PBEsol ΔSCF on r2SCAN+rVV10 geometries gives an O atom (in C3H7Cl3MoO; bonded to C and Mo) of the adsorbed product of the step O-MoCl4* + iPrOH → O-MoCl3(OiPr)* + HCl (earlier: MoCl5 binds at O-H and loses Cl as HCl) on hydroxylated α-cristobalite SiO2(101) (single silanols, 4.9 OH/nm²) (at a coverage of 0.61/nm²) (remark: not checked against measurements; the product may have lower forms) a core-level O 1s binding-energy shift (relative to O bonded to H and C in gaseous iPrOH) of -0.67 eV.